Calculations on a surface Ir atom (bonded to 9 Ir, and to C and Al of the adsorbate; 1.1 Å below the adsorbate-free surface's top heavy atom) beside reacted AlMe2Cl (split into CH3AlCl (on Ir and O) and CH3 (on O)) on Ir(111), with a quarter layer of O in fcc hollows (2×2) (coverage 0.98 per nm²) with RPBE ΔSCF on r2SCAN+rVV10 geometries (remark: its lab check passed, but had no case like this; other products may be lower) yield a core-level Ir 4f7/2 binding energy (from the Fermi level, calibrated to one measured line) of 60.45 eV and a core-level Ir 4f7/2 binding-energy shift (relative to the substrate's own line) of -0.35 eV.